PBE0-D3(BJ)//ωB97X-D3(BJ) run on gas-phase dissociative ionization e⁻ + Hf(NEt2)2 → Hf(NEt2)⁺ + NEt2 + 2 e⁻ (remark: not checked against measurements) finished: thermodynamic energy threshold E_thr at 0 K = 9.35 eV
r2SCAN-D4//ωB97X-D3(BJ) run on the gas-phase dissociative ionization e⁻ + SiMe3(OiPr) → SiMe3⁺ + OiPr + 2 e⁻ (remark: not checked against measurements) finished: thermodynamic energy threshold E_thr at 0 K = 11.08 eV